Simulation summary

| Formula | Case | Method | Remark | Result |
|---|---|---|---|---|
| polar tetragonal (P4mm) BaTiO3(001) slab between the (001) faces of two short-circuited chromium electrodes | 16 cation planes thick, ending in TiO2 below and BaO above, bcc Cr strained to fit the film, single domain, polarized away from the top interface, at the interface that the polarization points toward | r²SCAN+rVV10 | not checked against measurements; an interface reacted | number of contacts per unit area between film O and electrode Cr atoms 12.7 per nm²; min. contact length (film O to electrode Cr) 1.88 Å; average contact length d_avg from oxygen in the film to chromium in the electrode 1.88 Å; number of contacts per unit area between film Ti and electrode Cr atoms 31.8 per nm²; min. contact length (film Ti to electrode Cr) 2.68 Å; average contact length d_avg from titanium in the film to chromium in the electrode 2.76 Å |
| polar tetragonal (P4mm) PbTiO3(001) slab between the (001) faces of two short-circuited chromium electrodes | 17 cation planes thick, ending in PbO, bcc Cr strained to fit the film, abrupt single-domain model, at the interface that the polarization points away from | r²SCAN+rVV10 | not checked against measurements | number of contacts per unit area between film O and electrode Cr atoms 6.6 per nm²; min. contact length (film O to electrode Cr) 1.71 Å; average contact length d_avg from oxygen in the film to chromium in the electrode 1.71 Å; number of contacts per unit area between film Pb and electrode Cr atoms 6.6 per nm²; min. contact length (film Pb to electrode Cr) 2.70 Å; average contact length d_avg from lead in the film to chromium in the electrode 2.70 Å |